DFT results

formula & system & method & remark & result \\
\hline
amorphous Si3N4 with 4.3 NH2 and 4.3 NH per nm² & reaction [C2F3O2]* + HfCp(NMe2)3 → NMe2* + [C2F3O2]Hf(C5H5)(NMe2)2 (HfCp(NMe2)3 = (cyclopentadienyl)tris(dimethylamido)hafnium) at a full inhibitor layer of CF3COOH (bound by CF3COOH + NH2* → C2O2F3* + NH3; 3.4 per nm²), less one molecule per cell,, 1.16 nm² cell & optB88-vdW//r²SCAN+rVV10 & not checked against measurements; a higher saddle may lie on the way; an unconfirmed saddle; its edge-sharing tetrahedra may be unusually reactive; one patch of a glass that a learned potential made; the slab has a lower form & transition-state energy referenced to the reactants at infinite separation 1.99 eV; surface reaction barrier starting from the adsorbed state 3.30 eV \\
TiN (100), bare & reaction [C5H7O2]* + Mo(NMe2)4 → NMe2* + [C5H7O2]Mo(NMe2)3* (Mo(NMe2)4 = tetrakis(dimethylamido)molybdenum) at a full inhibitor layer of acetylacetone (enol) (bound by Hacac → C5H7O2* + ½ H2; 3.4 per nm²), less one molecule per cell,, 1.78 nm² surface unit cell & optB88-vdW//r²SCAN+rVV10 & not checked against measurements; an unconfirmed saddle; other bonds change too & transition-state energy referenced to the reactants at infinite separation 1.69 eV; surface reaction barrier starting from the adsorbed state 2.52 eV \\
bare Ru(0001) & reaction [C4H9S]* + AlMe3 → Me* + [C4H9S]AlMe2 (AlMe3 = trimethylaluminium) at a full inhibitor layer of butanethiol (bound by BuSH → C4H9S* + ½ H2; 5.7 per nm²), 1.57 nm² cell & rev-vdW-DF2//r²SCAN+rVV10 & not checked against measurements; from a constrained structure, not a true saddle; the top may be a constrained point on the way into the layer & transition-state energy referenced to the reactants at infinite separation 1.75 eV \\
amorphous-phase SiO$_2$ & reaction Si-O + HCl → Si-Cl + H-O of one molecule with one Si-O bond, one bond chosen as representative, 1.61 Å long, coordination 4 O at the attacked Si and 2 Si at the leaving O, angle at that O 158° & r²SCAN+rVV10 & barely checked against measurements; a learned potential made the glass; probably about 0.2 eV too low, to judge by coupled cluster on molecules & reaction barrier measured from the free molecule and the empty glass 1.50 eV; ΔE‡ relative to the molecule's lowest minimum beside the bond 1.50 eV \\
clean (110) surface of tungsten & reaction [C4H7O]* + HfCp(NMe2)3 → NMe2* + [C4H7O]Hf(C5H5)(NMe2)2* (HfCp(NMe2)3 = (cyclopentadienyl)tris(dimethylamido)hafnium) at a full inhibitor layer of butanal (bound by butanal → C4H7O* + ½ H2; 4.0 per nm²), 1.48 nm² surface unit cell & optB88-vdW//r²SCAN+rVV10 & not checked against measurements; from a constrained structure, not a true saddle & transition-state energy referenced to the reactants at infinite separation 3.81 eV; surface reaction barrier starting from the adsorbed state 4.65 eV \\
amorphous HfO$_2$ with 6.7 OH per 100 Å² of surface & reaction MoO2Cl2 → MoO2Cl* + Cl* at a full inhibitor layer of (dimethylamino)trimethylsilane (bound by SiMe3(NMe2) + H* → SiC3H9* + C2H7N; 2.5 per nm²), less one molecule per cell,, 1.19 nm² surface unit cell & HSE06-D3(BJ)//r²SCAN+rVV10 & not checked against measurements; from a constrained structure, not a true saddle; one patch of a glass that a learned potential made & transition-state energy referenced to the reactants at infinite separation -1.89 eV; ΔE$_{TS}$, inhibited minus uninhibited surface, each at its best site -0.05 eV \\
amorphous Al$_2$O$_3$ with 7.2 OH per 100 Å² of surface & reaction [C2H3O2]* + MoO2Br2 → Br* + [C2H3O2]MoO2Br* at a full inhibitor layer of acetic acid (bound by AcOH + OH* → C2H3O2* + H2O; 5.4 per nm²), 1.11 nm² surface unit cell & optB88-vdW//r²SCAN+rVV10 & not checked against measurements; from a constrained structure, not a true saddle; one patch of a glass that a learned potential made; the reference layer relaxed to a lower form; the slab has a lower form & transition-state energy referenced to the reactants at infinite separation 0.43 eV; surface reaction barrier starting from the adsorbed state 1.33 eV \\
bare Mo(110) & reaction Mo(NtBu)2(NMe2)2 → Mo(NtBu)2(NMe2)* + NMe2* (Mo(NtBu)2(NMe2)2 = bis(tert-butylimido)bis(dimethylamido)molybdenum) at a full inhibitor layer of butylphosphonic acid (bound by BuPO3H2 → PC4H10O3* + ½ H2; 5.9 per nm²), 1.54 nm² cell & optB88-vdW//r²SCAN+rVV10 & not checked against measurements; a structure isn't fully relaxed; a surface atom is drawn up, over an unknown barrier; an inhibitor lifts off the surface, over an unknown barrier; from a constrained structure, not a true saddle; includes a rearrangement of the surface; its electronic state is in doubt; the inhibitors move aside, over an unknown barrier & transition-state energy referenced to the reactants at infinite separation 3.52 eV; surface reaction barrier starting from the adsorbed state 4.35 eV; ΔE$_{TS}$, inhibited minus uninhibited surface, each at its best site 7.54 eV \\
clean (111) surface of copper & reaction Hf(NMe2)4 → Hf(NMe2)3* + NMe2* (Hf(NMe2)4 = tetrakis(dimethylamido)hafnium) at a full inhibitor layer of butylphosphonic acid (bound by BuPO3H2 → PC4H10O3* + ½ H2; 5.4 per nm²), less one molecule per cell,, 1.48 nm² surface unit cell & optB88-vdW//r²SCAN+rVV10 & not checked against measurements; a surface atom is drawn up, over an unknown barrier; from a constrained structure, not a true saddle; the inhibitors move aside, over an unknown barrier; the reference layer relaxed to a lower form & transition-state energy referenced to the reactants at infinite separation 2.51 eV; surface reaction barrier starting from the adsorbed state 3.25 eV \\
(0001) surface of wurtzite CoO bearing 5.7 bridging OH groups per square nanometre, representing cobalt native oxide & reaction O-H* + Ru(EtCp)2 → O-Ru(EtCp)* + EtCpH (Ru(EtCp)2 = bis(ethylcyclopentadienyl)ruthenium) at a full inhibitor layer of aniline (bound by aniline + OH* → C6H6N* + H2O; 3.6 per nm²), less one molecule per cell,, 1.40 nm² surface unit cell & r²SCAN+rVV10 & not checked against measurements; the reference layer relaxed to a lower form & transition-state energy referenced to the reactants at infinite separation 2.29 eV; surface reaction barrier starting from the adsorbed state 3.38 eV; ΔE$_{TS}$, inhibited minus uninhibited surface, each at its best site 1.46 eV; reaction energy with the products still adsorbed, referenced to the separated reactants 1.10 eV; energy of the separated products relative to the separated reactants 1.68 eV \\
a-SiCN:H (39 at.% H, Si$_{36}$N$_{22}$C$_{28}$H$_{54}$) & reaction Si-N + H2S → Si-SH + H-N of one molecule with one Si-N bond, one site picked for a low TS, d(Si–N) = 1.71 Å, CN(attacked Si) = 4 N, CN(leaving N) = 1 H + 2 Si, angles to the bond at N = 112°, 127° & r²SCAN+rVV10 & barely checked against measurements; the glass is a bond-switching model; probably about 0.2 eV too low, to judge by coupled cluster on molecules; the attacked bond doesn't fully break; a higher saddle may lie on the way; the product is barely a minimum & reaction barrier measured from the free molecule and the empty glass 0.14 eV; ΔE‡ relative to the molecule's lowest minimum beside the bond 0.55 eV \\